Simulation summary

LDA gives the (110) surface of MgSc5Ni4 (P4/mmm) (8.9 Å film) a calculated band gap of 0.00 eV.

PET-OMat-S (machine-learned potential) gives Ag2GeTe3 (Cmc2_1, no. 36) a volume of 32.3 Å³ per atom.

HSE06 predicts that a V_O[0] center in Sc3O (P6_3/mcm, no. 193) (O-rich limit, 24-atom supercell) (remark: doubtful: it includes the strain energy of another functional's geometry) has a formation energy of 6.22 eV.

HSE06 predicts that the (10-10) surface plane of RuV3Zr2 (P6_3/mmc, no. 194) (slab thickness = 13.6 Å) has a density of states within about 0.2 eV of the Fermi level of 0.540 states/eV per atom.

LDA predicts that a S_Pb[0] center in PbN2S2 (P2_12_12_1, no. 19) (supercell size: 40 atoms, reference: pure elements) (remark: doubtful: it includes the strain energy of another functional's geometry) has a formation energy of 1.92 eV.

r2SCAN predicts that an O_i[0] center in Bi4ZnMgCa2 (I-4m2, no. 119) (supercell size: 32 atoms, reference: pure elements) has a formation energy of -2.95 eV.

r2SCAN predicts that pyrochlore V2Y2O7 (remark: doubtful: the average over energy may be far from the value at the Fermi level itself, and can even change the other way) has a density of states within about 0.4 eV of the Fermi level of 0.229 states/eV per atom.

r2SCAN predicts that a Na_Ca center in VCa6O8 (Fm-3m, no. 225) (1/12 substitution) (remark: doubtful: the average over energy may be far from the value at the Fermi level itself, and can even change the other way) has a density of states within about 0.4 eV of the Fermi level of 0.117 states/eV per atom.

r2SCAN gives a Pt_i[0] center in Zn4Pt2Rh (I4/mmm, no. 139) (supercell size: 28 atoms, reference: pure elements) a formation energy of -0.84 eV.

r2SCAN gives the (001) surface plane of Au2NiLa (Cmcm, no. 63) (slab thickness = 11.2 Å) a mean distance to the nearest neighbour of 2.671 Å, a distance between the film's outermost nuclei of 10.24 Å and a shortest distance between two atoms of 2.598 Å.

LDA gives In6P4SbAs (C222, no. 21) a volume of 26.7 Å³ per atom.

HSE06+D3(BJ) predicts that Sn3GeS3Se5 (Pm, no. 6) has a calculated widest gap near the Fermi level of 1.085 eV and a calculated gap between filled and empty levels of 1.085 eV.

r2SCAN gives the (11-20) surface plane of Al4Ag3 (R-3m, no. 166) (slab thickness = 5.9 Å) (remark: doubtful: the cells may differ in a second way, such as a distortion that only some of them made, so their differences needn't come from the stated change) a mean distance to the nearest neighbour of 2.598 Å and a shortest distance between two atoms of 2.576 Å.

r2SCAN gives Mg substituting for Ga (next to 3 As and 1 P) in Ga2AlPAs2 (C2) (1 in 12) a lattice constant a of 5.609 Å, a lattice constant b of 16.86 Å, a lattice constant c of 5.617 Å, a mean distance from the doped site to its 4 nearest neighbours of 2.528 Å and a change in volume per atom of 0.919 %.

LDA predicts that the (110) surface of TiCrMnAl (F-43m) (8.4 Å film) has a density of states within about 0.2 eV of the Fermi level of 1.234 states/eV per atom, a spin polarisation near the Fermi level of -21.81 % and a largest spin moment on one atom of 2.666 μB.

MACE-MPA-0 (machine-learned potential) gives SnIn2Cu4Sb (Pm, no. 6) a transverse speed of sound in a polycrystal of 1.402 km/s and an elastic Debye temperature of 178.0 K.

PBEsol predicts that the (110) surface of MgHfPt2Bi2 (I-42d) (9.1 Å film) has a surface energy of 1.14 J/m².

WC gives the (100) surface plane of Ga3V (I4/mmm, no. 139) (slab thickness = 9.2 Å) a density of states within about 0.2 eV of the Fermi level of 0.654 states/eV per atom.

PET-MAD-S 1.6 (machine-learned potential) predicts that Ca4Ga8Sn3Ge (I4/mmm) has a transverse speed of sound in a polycrystal of 2.168 km/s and an elastic Debye temperature of 256.7 K.

r2SCAN predicts that a Fe_Co center in rubidium cobalt trifluoride (RbCoF3) (P4/mmm, no. 123) (1/6 substitution) (remark: doubtful: it includes the strain energy of another functional's geometry) has a substitution energy of -2.14 eV.

HSE06 gives BaAu2GeTe4 (I222) a calculated band gap of 0.59 eV.

WC predicts that the (0001) surface of Pt3In (P63/mmc) (11.5 Å film) has a work function of 5.23 eV.

LDA gives the (110) surface of UNi2In (Fm-3m) (4.5 Å film) a density of states within about 0.2 eV of the Fermi level of 2.536 states/eV per atom, a spin polarisation near the Fermi level of 68.41 % and a largest spin moment on one atom of 1.652 μB.

HSE06 gives a Ga_In center in bismuth indate (BiInO3) (R3c, no. 161) (1/8 substitution) a substitution energy of -0.50 eV.

r2SCAN predicts that a V_Au[0] center in ZnAu (P2_13, no. 198) (32-atom simulation cell) has a mean outward shift of the defect site's first shell of neighbours of -0.125 Å and a largest shift of a host atom of 0.206 Å.

r2SCAN predicts that the (110) surface plane of cubic double perovskite MoYBa2O6 (slab thickness = 8.8 Å) has a density of states within about 0.2 eV of the Fermi level of 0.477 states/eV per atom.

HSEsol predicts that a V_Sr[0] center in AgPd4Sr (F-43m, no. 216) (24-atom simulation cell) has a density of states within about 0.4 eV of the Fermi level of 0.487 states/eV per atom.

HSE06 gives the (100) surface plane of AlTa4Si (I422, no. 97) (slab thickness = 6.2 Å) a work function of 3.78 eV.

PBEsol+DMFT gives a Co_Pt center (4-fold site) in Pt3MnSr2Si4 (C222, no. 21) (1/9 substitution) a largest lasting moment of a d shell in the paramagnet of 2.826 μB and a largest instantaneous moment of a d shell of 3.176 μB.

HSE06 gives a Pb_As center in PtLaAs (P6_3/mmc, no. 194) (1/12 substitution) a density of states within about 0.4 eV of the Fermi level of 0.171 states/eV per atom.

HSE06 predicts that BeMgGe2P3Sb (P1, no. 1) has a volume of 21.4 Å³ per atom.

optB88-vdW gives the (100) surface plane of FeSrB (P4/nmm, no. 129) (slab thickness = 7.4 Å) a net magnetic moment of 0.18 μB per atom.